Compound	Case	Method	Remark	E_removal (easiest site found, any ligands from the surface) [eV]
initially bare In0.5Ga0.5As(110), after adsorbing 12.3 Cl per nm²	removal of one surface atom as GaCl3(g), 1.46 nm² cell	rev-vdW-DF2//r2SCAN+rVV10	not checked against measurements; a rebuilt layer, which a real surface needn't reach; an upper bound; the alloy is an ordered stand-in	1.00
initially bare anatase TiO2(001), after adsorbing 10.9 HBr per nm²	removal of one surface atom as TiBr4(g), 1.28 nm² cell	r2SCAN+rVV10	not checked against measurements; a lower structure may exist; a rebuilt layer, which a real surface needn't reach; an upper bound; the starting surface has a lower form	1.20
Ge(111):Cl (1 ML Cl on the top Ge atoms) after adsorption of 14.4 O per nm²	removal of one surface atom as GeCl2(g), 1.25 nm² cell	HSE06//r2SCAN+rVV10	not checked against measurements; a rebuilt layer, which a real surface needn't reach; an upper bound	1.27
Si(111)-(2×2) with adatoms and rest atoms and 7.8 HF nm⁻² adsorbed on the initially clean surface	removal of one surface atom as SiF3(g), 1.53 nm² cell	rev-vdW-DF2//r2SCAN+rVV10	not checked against measurements; a rebuilt layer, which a real surface needn't reach; an upper bound	2.82
α-quartz SiO2(10-10) with 7.6 vicinal silanols per nm², after adsorbing 4.6 HF per nm²	removal of one surface atom as SiF4(g), 1.31 nm² cell	rev-vdW-DF2//r2SCAN+rVV10	not checked against measurements; an upper bound	2.77
rearranged form of bare monoclinic HfO2(001), after adsorbing 8.5 HBr per nm²	removal of one surface atom as HfBr4(g), 1.05 nm² cell	rev-vdW-DF2//r2SCAN+rVV10	not checked against measurements; a rebuilt layer, which a real surface needn't reach; an upper bound	2.26
initially clean Cu(100) after adsorption of 1.0 S atoms per nm²	removal of one surface atom as Cu(g), 1.01 nm² cell	r2SCAN+rVV10	not checked against measurements; an upper bound	4.97
H-covered ZrN(100) at a coverage of 14.3 H atoms/nm², starting from the clean surface	removal of one surface atom as Zr(g), 0.84 nm² cell	r2SCAN+rVV10	not checked against measurements; a rebuilt layer, which a real surface needn't reach; an upper bound	8.75
initially bare Rh(111), after adsorbing 5.4 O per nm²	removal of one surface atom as Rh(g), 0.75 nm² cell	RPBE//r2SCAN+rVV10	not checked against measurements; an upper bound; r2SCAN+rVV10's magnetism here may be an artefact	5.83
H-covered GaAs(110) at a coverage of 4.4 H atoms/nm², starting from the clean surface	removal of one surface atom as GaH(g), 1.35 nm² cell	rev-vdW-DF2//r2SCAN+rVV10	not checked against measurements; an upper bound	3.58
rearranged form of bare C54-TiSi2(001), after adsorbing 5.1 F per nm²	removal of one surface atom as TiF(g), 1.57 nm² cell	rev-vdW-DF2//r2SCAN+rVV10	not checked against measurements; a rebuilt layer, which a real surface needn't reach; an upper bound	5.90
O-covered InP(110) at a coverage of 0.7 O atoms/nm², starting from the clean surface	removal of one surface atom as PO(g), 1.47 nm² cell	HSE06//r2SCAN+rVV10	not checked against measurements; an upper bound; this coverage is unstable against its neighbours, or a lower structure was missed	3.14
AlN(10-10) with one NH₂ on each top Al and one H on each top N, after adsorption of 8.6 HF per nm²	removal of one surface atom as AlF3(g), 0.93 nm² cell	RPBE//r2SCAN+rVV10	not checked against measurements; a rebuilt layer, which a real surface needn't reach; an upper bound	2.85
a-Si₂N₂O with NH₂, OH and NH at 1.7, 3.4 and 3.4 per nm² respectively, after adsorption of 5.1 HF per nm²	removal of one surface atom as NH3(g), 1.18 nm² cell	rev-vdW-DF2//r2SCAN+rVV10	not checked against measurements; a rebuilt layer, which a real surface needn't reach; an upper bound; one patch of a glass that a learned potential made; the starting surface has a lower form	0.64
initially clean bixbyite Y₂O₃(111) after adsorption of 9.3 HBr/nm²	removal of one surface atom as H2O(g), 1.94 nm² cell	rev-vdW-DF2//r2SCAN+rVV10	not checked against measurements; a rebuilt layer, which a real surface needn't reach; an upper bound	0.64
initially bare Ru(0001), after adsorbing 5.3 I per nm²	removal of one surface atom as Ru(g), 0.76 nm² cell	r2SCAN+rVV10	not checked against measurements; an upper bound	8.33